Calculated properties

amorphous SiO2 (4.1 OH/nm²), etch step (*O)2Si(OH)2 + H2O(g) → (*O)Si(OH)3 + *OH (H2O breaking the Si-O back bond, with a neighbouring group of the surface as the proton's relay), at a site where one Si atom starts bonded to O at 1.60, O at 1.63, O at 1.64, O at 1.64 Å, 1.45 nm² cell by r²SCAN+rVV10 (remark: one patch of a glass that a learned potential made; one site of one small amorphous model; the surface is metastable, as it has a lower form) → Bader charge of the reacting Si at the TS 3.33 e
amorphous Si3N4 surface with 4.3 NH2 nm⁻² and 4.3 NH nm⁻², reaction Ru(dmbd)(CO)3 → RuC9H10O3(NH2)* (in which the surface's Si-N bond parts, with what it took from the surface in brackets; Ru(dmbd)(CO)3 = tricarbonyl(2,3-dimethylbutadiene)ruthenium) at a full inhibitor layer of acetylacetone (enol) (bound by Hacac + NH2* → C5H7O2* + NH3; 3.4 per nm²), less one molecule per cell,, 1.16 nm² cell by r²SCAN+rVV10 (remark: one patch of a glass that a learned potential made; the slab has a lower form) → net Bader charge of the reacting Si atom at the TS 3.07 e, net Bader charge of the reacting N atom at the TS -1.37 e, net Bader charge of the reacting C atom at the TS 1.04 e, net Bader charge of the reacting O atom at the TS -1.41 e